Computed values

compound  space group  system  functional  remark  result  lab value
Al2 In3 N5  P21  -  DFT-r2SCAN  -  density ρ 5.87 g cm⁻³; E_compound − E_competing phases 24 meV atom⁻¹; E_coh per atom 4.52 eV atom⁻¹  -
Ga3 O7 V1  R3m  -  DFT-r2SCAN  -  net spin moment 0.00 μB/atom  -
TaNb3C4  Cmmm  -  DFT-r2SCAN  -  calculated energy band gap 0.00 eV  -
Ag1 Ba2 C1  P-1  -  DFT-r2SCAN  -  ΔHf -0.17 eV atom⁻¹  -
Bi2 Ge1 S5  C2/c  -  r2SCAN+rVV10  -  density ρ 5.34 g cm⁻³; E_compound − E_competing phases 53 meV atom⁻¹; E_coh per atom 3.45 eV atom⁻¹  -
Cr1 Fe3 Mo4 Si4  Pm  -  DFT-r2SCAN  -  density ρ 7.55 g cm⁻³; E_coh per atom 5.17 eV atom⁻¹; electronic density of states at the Fermi level N(EF) 0.552 per eV per atom  -
B2 Ge1 Se5  C2221  -  r2SCAN+rVV10  -  net spin moment 0.00 μB/atom  -
Pd7In5  C2/m  -  DFT-r2SCAN  -  density ρ 10.71 g cm⁻³; E_compound − E_competing phases 33 meV atom⁻¹; electronic density of states at the Fermi level N(EF) 0.38 per eV per atom  -
Ag2 O6 Sb1 Ta1  R-3  -  DFT-r2SCAN  -  V/N 11.9 Å³ per atom  -
Cu2 Mn3 Se4  Pna21  -  DFT-r2SCAN  -  ΔHf -0.62 eV atom⁻¹  -
Al8 Co1 Fe4 Ni1 Pd2  I4/mmm  element: Al, hole: whole  r2SCAN, with a whole hole  may be 1 to 2 eV off in a magnet with no gap  Al K-edge energy at the first inflection point (full core hole) 1559.4 eV; energy of the first absorption maximum at the aluminum K edge in the full-core-hole (FCH) approximation 1565.0 eV; energy of the strongest Al K-edge peak (full core hole) 1565.0 eV  -
AlZrMoS5  R3m  -  r2SCAN+rVV10  the magnetic order is undecided  abs(P(EF)) 43 %  -
Fe3 O4  R-3m  -  DFT-r2SCAN  -  site magnetic moment (max.) 3.61 μ_B; μ_0M_s 0.64 T; abs(P(EF)) 100 %; energetic preference for ferromagnetism over the lowest-lying alternative ordering -246.9 meV per magnetic atom  Fe3 O4 (Fd-3m): ordered moment 3.82 μB (for Fe, A site, polarized neutron diffraction); Fe3 O4 (spinel, Fd-3m): saturation magnetisation 0.6 T (293 K)
Ge1 Nb8  Fmmm  -  the RPA on a reaction (on r2SCAN's orbitals)  -  −ΔE_RPA for H2 uptake 1.39 eV per molecule  -
Li4IrO4  I4/m  -  r2SCAN, with HSE06's ε∞  -  highest phonon frequency at Γ with the non-analytical term correction 767 1/cm  -
half-Heusler TiIrAs  -  -  the RPA on formation and cohesion (on r2SCAN's orbitals)  from hcp Ti and grey As  energy of formation from the elements within the RPA -0.85 eV atom⁻¹  -
Cu1 Ge2 Pt1  Pnnm  -  r2SCAN+rVV10  -  V/N 16.0 Å³ per atom  -
F23 H6 Li6 Mg1 O3 V3  R3  start: r²SCAN  derived from DFT (r2SCAN)  -  r²SCAN bandgap before the G₀W₀ correction 4.21 eV  -
O5 Ru2 V1  Pm  -  r2SCAN+U  -  ΔHf -1.58 eV atom⁻¹  -
B1 Fe1  Cmcm  -  DFT-r2SCAN  -  ΔHf -0.27 eV atom⁻¹  B1 Fe1 (Pnma): formation enthalpy -17 kcal/mol (298 K)
Hf2 Ni3 V5  Pmma  -  DFT-r2SCAN  the magnetic order is undecided  site magnetic moment (max.) 1.01 μ_B; μ_0M_s 0.08 T; abs(P(EF)) 13 %; energetic preference for ferromagnetism over the lowest-lying alternative ordering -2 meV per magnetic atom  -
H1 Mo1 O2  Pmn21  -  r2SCAN+U  -  site magnetic moment (max.) 1.74 μ_B; μ_0M_s 0.00 T; energetic preference for ferromagnetism over the lowest-lying alternative ordering -37 meV per magnetic atom  -
B4 Ga8 O18  Cm  -  r2SCAN+rVV10  -  density ρ 4.39 g cm⁻³; E_compound − E_competing phases 54 meV atom⁻¹; E_coh per atom 5.62 eV atom⁻¹  -
Cu5 Ga1 O4  P4/mmm  -  DFT-r2SCAN  -  calculated energy band gap 0.00 eV  -